Calculations on the elementary step Si2Cl6* → SiCl2SiCl3* + Cl* on the Si termination of tetragonal MoSi2(112) at 9.7 nm⁻² O precoverage (A = 1.24 nm²) with harmonic transition-state theory on optB88-vdW//rev-vdW-DF2 (remark: the same calculation in rev-vdW-DF2 missed its lab check on clean surfaces' barriers; the layer has a lower arrangement that the search missed; the surface itself rearranges; counts from the reactant's rearranged layer; the search may have missed a lower arrangement of the layer; may include a further rebuilding of the surface; the barrier may be too low, as DFT didn't follow the whole path) yield a log10 of the reactive sticking probability at 300 °C, assuming no blocking by the layer of -5.2. With r²SCAN+rVV10, we obtain for AsH3 adsorbed on bare CoSi2(111), ending in a Si-Co-Si trilayer (coverage 0.91 per nm², intact) a slab deformation energy of 0.27 eV, a molecular deformation energy on adsorption of 0.11 eV, an adsorbate-surface interaction energy E_int at the adsorbed geometry of -1.66 eV, a dispersion component of the adsorption energy from the nonlocal correlation functional of -0.24 eV, a zero-point energy change upon adsorption (ΔZPE) of 0.09 eV and a largest harmonic wavenumber of the adsorbed species of 2190 cm⁻¹. Calculations on MoCl5 adsorbed on a full inhibitor layer of bis(dimethylamino)dimethylsilane (bound by SiMe2(NMe2)2 + H* → SiC4H12N* + C2H7N; 1.7 per nm²) on a-HfO2 with an OH site density of 6.7 sites/nm² (supercell area of 1.19 nm²) with transition-state theory on r²SCAN+rVV10 (remark: not checked against measurements; one patch of a glass that a learned potential made; with estimated vibrations) yield an Arrhenius activation energy of molecular desorption at 400 °C of 0.64 eV, a log10(ν_des / s⁻¹) for desorption of the intact molecule at 400 °C of 16.5, a common logarithm of k_des in s⁻¹ for the molecularly adsorbed species leaving intact at 250 °C of 10.3, a common logarithm of k_des in s⁻¹ for the molecularly adsorbed species leaving intact at 400 °C of 11.7 and a common logarithm of k_des in s⁻¹ for the molecularly adsorbed species leaving intact at 550 °C of 12.6. Calculations on the etch step CF4(g) → CF3 (on 1 O) + F (on 2 Zn) (CF4 breaking its C-F bond) on bare wurtzite ZnO(10-10) (1.34 nm² cell) with transition-state theory on r²SCAN+rVV10 (remark: not checked against measurements) yield a decadic logarithm of the barrier-crossing frequency per vacant site in s⁻¹ from the gas at 1 Torr and 25 °C of -28.5, a decadic logarithm of the barrier-crossing frequency per vacant site in s⁻¹ from the gas at 1 Torr and 250 °C of -15.3, a decadic logarithm of the barrier-crossing frequency per vacant site in s⁻¹ from the gas at 1 Torr and 600 °C of -8.1, a base-10 logarithm of the first-order rate constant in s⁻¹ for reaction of the adsorbed reactant at 25 °C of -23.6, a base-10 logarithm of the first-order rate constant in s⁻¹ for reaction of the adsorbed reactant at 250 °C of -8.4 and a base-10 logarithm of the first-order rate constant in s⁻¹ for reaction of the adsorbed reactant at 600 °C of -0.2. Calculations on the first reaction intermediate formed when the OH⁻ ion cleaves the Si-O bond of SiF3-OSi(OSiH3)3 (a model cluster for SiO2) in aqueous solution (3 further explicit waters, etchant at 1 mol/L, associative path; at this point: adduct) with B3LYP-D4/C-PCM yield a Si(central)–O(leaving) bond length of 1.660 Å. With r²SCAN+rVV10, we obtain for pseudomorphic Zn on V(100) (remark: this method missed its lab check on wetting; the slab's magnetism may be an artefact) a ΔE_f (ML 1) per atom vs. unstrained bulk metal, negative for wetting of -0.70 eV, a differential formation energy per atom of monolayer 2 (reference: unstrained bulk metal) of -0.10 eV, a differential formation energy per atom of monolayer 3 (reference: unstrained bulk metal) of 0.08 eV, an energy per unit area to cover the bare substrate with one monolayer taken from the bulk metal of -1.26 J/m², a binding energy per atom of the first monolayer relative to free atoms (positive = bound) of 2.38 eV and an energy change per atom on swapping the first monolayer with the substrate's outermost layer of 0.81 eV. With r²SCAN-D4/SMD//B3LYP-D4 with no outer waters, we obtain for the binding of F⁻ to [AlF3(H2O)3] in water to give [AlF4(H2O)2]⁻ and H2O (remark: the same calculation in ωB97M-V/SMD missed its lab check; the method's mean absolute error on like measurements is 8.8 log units) a log10 of the association constant at 25 °C of 16.4. Calculations on an In atom (bonded to 5 O; 2.70 Å from the defect) at interstitial H (charge +1; as a hydroxyl; nearest metals Zn at 2.4 Å, Zn at 2.6 Å, Zn at 2.6 Å, In at 2.7 Å and Zn at 2.8 Å) in a-In-Zn-O (cation ratio In:Zn = 1:2) with LAK on r²SCAN geometries (remark: such values missed their lab check, which had only other elements; a learned potential made the glass) yield a ¹¹⁵In C_Q of -280 MHz.